First-principles data

Crystal	System	Functional	Remark	Result
a-Ga-Zn-O (cation ratio Ga:Zn = 1:1)	O atom (bonded to 2 Ga and 1 Zn at 1.86 to 1.97 Å), defect-free quenched configuration #6	HSE06 on r2SCAN geometries	such values missed their lab check; a learned potential made the glass	electric quadrupole coupling constant C_Q of the O-17 nucleus 5.42 MHz
a-In-Zn-O (cation ratio In:Zn = 5:1)	O atom (neighbours In at 2.12 Å (which has 6 O), In at 2.19 Å (5 O), In at 2.23 Å (6 O), In at 2.23 Å (5 O); 2.9 Å from the defect) at an O vacancy holding one H (charge +1; as H on metal; the missing O was bonded to 3 In; nearest metals In at 2.0 Å, In at 2.0 Å, In at 2.2 Å, Zn at 3.3 Å and In at 3.6 Å)	LAK on r2SCAN geometries	such values missed their lab check; a learned potential made the glass	electric quadrupole coupling constant C_Q of the O-17 nucleus -2.50 MHz; electric field gradient asymmetry parameter 0.46
a-Ga-Zn-O (cation ratio Ga:Zn = 1:5)	O atom (bonded to 1 Ga and 3 Zn; 3.20 Å from the defect) at an O vacancy (charge +2; the missing O was bonded to 4 Zn; nearest metals Zn at 2.1 Å, Zn at 2.4 Å, Zn at 2.5 Å, Zn at 2.5 Å and Zn at 3.0 Å)	r2SCAN	such values missed their lab check; a learned potential made the glass	electric quadrupole coupling constant C_Q of the O-17 nucleus 3.32 MHz; electric field gradient asymmetry parameter 0.60
a-In-Ga-O (cation ratio In:Ga = 1:1)	O atom (bonded to 2 In and 1 Ga; 2.14 Å from the defect) at interstitial H (charge +1; as a hydroxyl; nearest metals Ga at 2.5 Å, In at 2.6 Å, Ga at 2.6 Å, Ga at 2.7 Å and In at 2.8 Å)	r2SCAN	such values missed their lab check; a learned potential made the glass; includes a lasting rearrangement of the glass	electric quadrupole coupling constant C_Q of the O-17 nucleus 5.24 MHz; electric field gradient asymmetry parameter 0.51
a-In-Ga-O (cation ratio In:Ga = 2:1)	O atom (bonded to 2 In and 1 Ga; to 3 In and 1 Ga without the defect; 2.52 Å from the defect) at interstitial H (charge -1; as a hydroxyl; nearest metals In at 2.4 Å, In at 2.5 Å, In at 2.5 Å, In at 2.6 Å and Ga at 3.0 Å)	HSE06 on r2SCAN geometries	such values missed their lab check; a learned potential made the glass; metals trap two of the electrons, and in HSE06 such forms are almost never as stable as charge +1; includes a lasting rearrangement of the glass; the sign means little, as η is near 1	electric quadrupole coupling constant C_Q of the O-17 nucleus 4.44 MHz
amorphous In-Ga-Zn-O (In:Ga:Zn = 4:1:1)	O atom (bonded to 4 In; 3.44 Å from the defect) at an O vacancy (charge 0; the missing O was bonded to 3 In and 2 Zn; nearest metals In at 1.5 Å, In at 2.3 Å, In at 2.4 Å, Zn at 2.4 Å and Zn at 2.5 Å)	LAK on r2SCAN geometries	such values missed their lab check; a learned potential made the glass	electric quadrupole coupling constant C_Q of the O-17 nucleus 2.22 MHz
a-In-Zn-O (cation ratio In:Zn = 1:2)	O atom (bonded to 4 Zn at 1.97 to 1.98 Å), defect-free quenched configuration #5	r2SCAN	such values missed their lab check; a learned potential made the glass	electric quadrupole coupling constant C_Q of the O-17 nucleus 1.52 MHz; electric field gradient asymmetry parameter 0.14
amorphous In-Ga-Zn-O (In:Ga:Zn = 1:2:1)	O atom (bonded to 1 In and 2 Ga; 3.71 Å from the defect) at an O vacancy (charge +2; the missing O was bonded to 1 In and 2 Ga; nearest metals Ga at 2.1 Å, Ga at 2.3 Å, In at 3.2 Å, In at 3.4 Å and Ga at 3.5 Å)	r2SCAN	such values missed their lab check; a learned potential made the glass; the structure isn't a minimum in HSE06; includes a lasting rearrangement of the glass	electric quadrupole coupling constant C_Q of the O-17 nucleus 5.26 MHz; electric field gradient asymmetry parameter 0.74
amorphous In-Ga-Zn-O (In:Ga:Zn = 1:1:2)	O atom (bonded to 1 In, 1 Ga and 2 Zn at 1.95 to 2.09 Å), defect-free quenched configuration #8	HSE06 on r2SCAN geometries	such values missed their lab check; a learned potential made the glass	electric quadrupole coupling constant C_Q of the O-17 nucleus 2.46 MHz
amorphous In-Zn oxide (In:Zn = 1:1)	O atom (bonded to 1 In and 3 Zn at 1.88 to 2.13 Å), defect-free, quenched sample 7	HSE06 on r2SCAN geometries	such values missed their lab check; a learned potential made the glass	electric quadrupole coupling constant C_Q of the O-17 nucleus -1.89 MHz
a-Ga-Zn-O (cation ratio Ga:Zn = 2:1)	O atom (bonded to 1 Ga and 3 Zn; 3.66 Å from the defect) at interstitial H (charge -1; as H on metal; nearest metals Ga at 1.6 Å, Ga at 2.7 Å, Zn at 2.8 Å, Zn at 3.0 Å and Ga at 3.0 Å)	LAK on r2SCAN geometries	such values missed their lab check; a learned potential made the glass; usually not the lowest form at this charge; includes a lasting rearrangement of the glass	electric quadrupole coupling constant C_Q of the O-17 nucleus -2.17 MHz
Ga2O3 in the amorphous state	O atom (bonded to 3 Ga at 1.85 to 1.97 Å), defect-free quenched configuration #6	r2SCAN	such values missed their lab check; a learned potential made the glass; the sign means little, as η is near 1	electric quadrupole coupling constant C_Q of the O-17 nucleus 3.78 MHz; electric field gradient asymmetry parameter 0.99
amorphous In-Zn oxide (In:Zn = 2:1)	O atom (bonded to 2 In and 1 Zn; 3.23 Å from the defect) at interstitial H (charge -1; as H on metal; nearest metals In at 1.8 Å, Zn at 2.2 Å, Zn at 2.5 Å, In at 2.7 Å and In at 3.0 Å)	LAK on r2SCAN geometries	such values missed their lab check; a learned potential made the glass; usually not the lowest form at this charge; includes a lasting rearrangement of the glass	electric quadrupole coupling constant C_Q of the O-17 nucleus 4.61 MHz
amorphous In-Ga oxide (In:Ga = 1:5)	O atom (bonded to 1 In and 2 Ga; 3.01 Å from the defect) (the higher in coupling of 2 such) at interstitial H (charge -1; as H on metal; nearest metals Ga at 1.5 Å, In at 2.5 Å, Ga at 2.8 Å, Ga at 2.9 Å and Ga at 3.2 Å)	LAK on r2SCAN geometries	such values missed their lab check; a learned potential made the glass; usually not the lowest form at this charge	electric quadrupole coupling constant C_Q of the O-17 nucleus 5.33 MHz
amorphous In-Ga-Zn oxide (In:Ga:Zn = 2:1:3)	O atom (bonded to 1 In, 1 Ga and 2 Zn; 3.44 Å from the defect) at interstitial H (charge -1; as a hydroxyl; nearest metals Zn at 2.3 Å, Zn at 2.3 Å, Zn at 2.5 Å, Zn at 2.6 Å and Zn at 2.8 Å)	HSE06 on r2SCAN geometries	such values missed their lab check; a learned potential made the glass; metals trap two of the electrons, and in HSE06 such forms are almost never as stable as charge +1; includes a lasting rearrangement of the glass	electric quadrupole coupling constant C_Q of the O-17 nucleus 2.39 MHz
amorphous In-Ga-Zn-O (In:Ga:Zn = 3:1:1)	O atom (bonded to 2 In, 1 Ga and 1 Zn; 3.55 Å from the defect) at an O vacancy (charge 0; the missing O was bonded to 3 In and 1 Zn; nearest metals In at 2.0 Å, In at 2.1 Å, Zn at 2.5 Å, In at 2.7 Å and Zn at 2.9 Å)	HSE06 on r2SCAN geometries	such values missed their lab check; a learned potential made the glass; it may ionize in a larger cell; the sign means little, as η is near 1	electric quadrupole coupling constant C_Q of the O-17 nucleus -2.23 MHz
a-In-Ga-O (cation ratio In:Ga = 1:2)	O atom (bonded to 3 Ga; 2.31 Å from the defect) at an O vacancy holding two H (charge 0; as two H on metals; the missing O was bonded to 2 Ga; nearest metals Ga at 1.7 Å, Ga at 1.9 Å, Ga at 2.6 Å, In at 3.4 Å and In at 3.5 Å)	LAK on r2SCAN geometries	such values missed their lab check; a learned potential made the glass; includes a lasting rearrangement of the glass	electric quadrupole coupling constant C_Q of the O-17 nucleus 4.43 MHz
a-In-Ga-O (cation ratio In:Ga = 3:1)	O atom (bonded to 4 In; 3.34 Å from the defect) at interstitial H (charge +1; as a hydroxyl; nearest metals In at 2.5 Å, In at 2.7 Å, In at 2.9 Å, In at 3.2 Å and In at 3.3 Å)	r2SCAN	such values missed their lab check; a learned potential made the glass	electric quadrupole coupling constant C_Q of the O-17 nucleus 3.29 MHz; electric field gradient asymmetry parameter 0.38
amorphous In-Ga-Zn-O (In:Ga:Zn = 3:2:1)	O atom (bonded to 3 In and 1 Ga; 3.09 Å from the defect) (the higher in coupling of 2 such) at interstitial H (charge +1; as a hydroxyl; nearest metals Ga at 2.4 Å, In at 2.6 Å, Ga at 2.7 Å, Ga at 3.1 Å and Ga at 3.2 Å)	r2SCAN	such values missed their lab check; a learned potential made the glass; includes a lasting rearrangement of the glass	electric quadrupole coupling constant C_Q of the O-17 nucleus 3.57 MHz; electric field gradient asymmetry parameter 0.38
InGaZnO4 in the amorphous state	O atom (bonded to 1 Ga and 2 Zn; to 1 In, 1 Ga and 2 Zn without the defect; 3.21 Å from the defect) at an O vacancy with one H 3.5 Å away (charge -1; as H on metal; the missing O was bonded to 3 In and 1 Zn; the metals nearest to the vacant site are Zn at 1.5 Å, Zn at 1.7 Å, Zn at 1.8 Å, Zn at 2.4 Å and Zn at 3.2 Å)	HSE06 on r2SCAN geometries	such values missed their lab check; a learned potential made the glass; metals trap two of the electrons, and in HSE06 such forms are almost never as stable as charge +1; includes a lasting rearrangement of the glass	electric quadrupole coupling constant C_Q of the O-17 nucleus -4.24 MHz
amorphous Ga-Zn oxide (Ga:Zn = 5:1)	O atom (bonded to 3 Ga; 3.62 Å from the defect) at interstitial H (charge +1; as a hydroxyl; nearest metals Ga at 2.3 Å, Zn at 2.4 Å, Zn at 2.8 Å, Ga at 3.0 Å and Ga at 3.3 Å)	HSE06 on r2SCAN geometries	such values missed their lab check; a learned potential made the glass	electric quadrupole coupling constant C_Q of the O-17 nucleus 6.78 MHz
amorphous In-Ga-Zn-O (In:Ga:Zn = 1:4:1)	O atom (bonded to 1 In and 2 Ga at 1.82 to 2.12 Å), defect-free quenched configuration #3	HSE06 on r2SCAN geometries	such values missed their lab check; a learned potential made the glass	electric quadrupole coupling constant C_Q of the O-17 nucleus 5.31 MHz
In2O3 in the amorphous state	O atom (bonded to 4 In at 2.06 to 2.39 Å), defect-free quenched configuration #6	HSE06 on r2SCAN geometries	such values missed their lab check; a learned potential made the glass	electric quadrupole coupling constant C_Q of the O-17 nucleus -1.81 MHz
amorphous In-Ga-Zn-O (In:Ga:Zn = 1:3:2)	O atom (bonded to 1 Ga and 3 Zn at 1.87 to 2.15 Å), defect-free quenched configuration #6	r2SCAN	such values missed their lab check; a learned potential made the glass	electric quadrupole coupling constant C_Q of the O-17 nucleus 2.61 MHz; electric field gradient asymmetry parameter 0.84
amorphous In-Ga-Zn-O (In:Ga:Zn = 2:1:2)	O atom (bonded to 1 In, 1 Ga and 2 Zn; 3.17 Å from the defect) at an O vacancy with one H 2.3 Å away (charge -1; as H on metal; the missing O was bonded to 2 In and 1 Zn; the metals nearest to the vacant site are In at 1.6 Å, In at 1.8 Å, Zn at 2.3 Å, Zn at 2.8 Å and Zn at 3.3 Å)	HSE06 on r2SCAN geometries	such values missed their lab check; a learned potential made the glass; metals trap two of the electrons, and in HSE06 such forms are almost never as stable as charge +1	electric quadrupole coupling constant C_Q of the O-17 nucleus 1.60 MHz
amorphous In-Ga-Zn oxide (In:Ga:Zn = 5:1:3)	O atom (of a hydroxyl; neighbours Zn at 1.98 Å (which has 4 O), In at 2.23 Å (6 O); H at 0.980 Å; 0.98 Å from the defect) at interstitial H (charge -1; as a hydroxyl; nearest metals Zn at 2.4 Å, Zn at 2.5 Å, In at 2.7 Å, In at 3.0 Å and Zn at 3.1 Å)	LAK on r2SCAN geometries	such values missed their lab check; a learned potential made the glass; it may ionize in a larger cell; metals trap two of the electrons, and in HSE06 such forms are almost never as stable as charge +1	electric quadrupole coupling constant C_Q of the O-17 nucleus -6.22 MHz; electric field gradient asymmetry parameter 0.22
amorphous In-Ga-Zn oxide (In:Ga:Zn = 3:1:2)	O atom (bonded to 4 In; 2.23 Å from the defect) at interstitial H (charge -1; as a hydroxyl; nearest metals Ga at 2.3 Å, In at 2.6 Å, In at 2.8 Å, In at 2.8 Å and Ga at 3.0 Å)	LAK on r2SCAN geometries	such values missed their lab check; a learned potential made the glass; it may ionize in a larger cell; metals trap two of the electrons, and in HSE06 such forms are almost never as stable as charge +1	electric quadrupole coupling constant C_Q of the O-17 nucleus -2.27 MHz
a-In-Zn-O (cation ratio In:Zn = 1:3)	O atom (bonded to 1 In and 3 Zn at 1.92 to 2.19 Å), defect-free quenched configuration #6	r2SCAN	such values missed their lab check; a learned potential made the glass	electric quadrupole coupling constant C_Q of the O-17 nucleus 2.06 MHz; electric field gradient asymmetry parameter 0.46
a-Ga-Zn-O (cation ratio Ga:Zn = 1:2)	O atom (bonded to 1 Ga and 3 Zn at 1.87 to 2.15 Å) (the lower in coupling of 2 such), defect-free quenched configuration #5	r2SCAN	such values missed their lab check; a learned potential made the glass	electric quadrupole coupling constant C_Q of the O-17 nucleus -3.47 MHz; electric field gradient asymmetry parameter 0.12
amorphous In-Ga-Zn-O (In:Ga:Zn = 10:1:1)	O atom (bonded to 2 In and 1 Zn at 1.91 to 2.11 Å), defect-free quenched configuration #5	HSE06 on r2SCAN geometries	such values missed their lab check; a learned potential made the glass	electric quadrupole coupling constant C_Q of the O-17 nucleus 4.46 MHz
amorphous In-Ga-Zn-O (In:Ga:Zn = 1:1:4)	O atom (bonded to 2 Ga and 1 Zn; 2.77 Å from the defect) at an O vacancy with one H 3.8 Å away (charge -1; as H on metal; the missing O was bonded to 1 In, 1 Ga and 2 Zn; the metals nearest to the vacant site are Zn at 1.6 Å, In at 1.6 Å, Zn at 2.1 Å, Zn at 2.4 Å and Ga at 2.9 Å)	r2SCAN	such values missed their lab check; a learned potential made the glass; it may ionize in a larger cell; metals trap two of the electrons, and in HSE06 such forms are almost never as stable as charge +1	electric quadrupole coupling constant C_Q of the O-17 nucleus 4.95 MHz; electric field gradient asymmetry parameter 0.34